DFT results

1. amorphous InGaZnO4, O atom (bonded to 3 In and 1 Ga at 2.01 to 2.44 Å), defect-free, quenched sample 5: LAK on r²SCAN geometries (remark: such values missed their lab check; a learned potential made the glass) ¹⁷O quadrupole coupling constant (C_Q) 1.73 MHz